Task: estimate the PBE+D3(BJ) result for Ga2SeS (R3m).
Answer: computed minimum vertical band gap 1.013 eV

Task: estimate the PBE+D3(BJ) result for In5P3As2 (I-4m2) (remark: doubtful: it includes the strain energy of another functional's geometry).
Answer: formation energy per atom -0.20 eV atom⁻¹